DFT results

formula, symmetry, system, theory, remark, calculated direct band gap [eV], observed
Al₄SbP₃, No. 215, -, GW (G0W0@PBE), -, 1.150, -
InAl3N4, P3m1, at 4 GPa, GW (G0W0@PBE), -, 2.657, -
Hf₂GeO₆, No. 164, -, HSE06, -, 3.817, -
Ba₃ZrHf₂O₉, No. 123, "under uniaxial strain of +3% in the [001] direction, other dimensions fixed", LDA, -, 3.430, -
tetragonal barium titanium oxide, No. 99, -, TPSS, -, 2.555, "smallest direct gap = 3.13 eV (tetragonal, single crystal, 298 K, from k^2 extrapolation, optical absorption edge)"
cubic strontium titanium oxide, -, -, PW91, -, 2.210, "smallest direct gap = 3.75 eV (cubic perovskite, Γ-Γ)"
GeSi₂, No. 156, "under uniaxial strain of -3% in the [0001] direction, other dimensions fixed", GW (G0W0@PBE), -, 1.356, -
TiGe, No. 216, -, HSEsol, -, 0.635, -
Ge2BiSb3Te8, Pm, -2% biaxial strain in the (001) plane, PBE0@PBE, "doubtful: the step to a band edge, which was taken from another method's bands, may not hold here", 0.967, -
AlInGa2As4, P-4m2, -, optB86b-vdW, -, 0.310, -
AlB₃N₄, No. 25, at 4.5 gigapascals, RPBE+D3, -, 2.622, -
Suzuki phase Li₆MgF₈, -, +1% isotropic strain within the (110) plane, PBEsol+D3, -, 8.222, -
Ge₃SiO₈, No. 12, -1.6% uniaxial strain parallel to [100], GLLB-SC, -, 4.459, -
HfZr₂GeO₈, No. 115, at 5 gigapascals, optB88-vdW, -, 1.111, -
Ba₃ZrTi₂O₉, No. 35, at 10 gigapascals, PW91, -, 2.541, -
Pb2HfZrO6, I4/m, on the lattice of Pb2HfTiO6, PBE, -, 2.345, -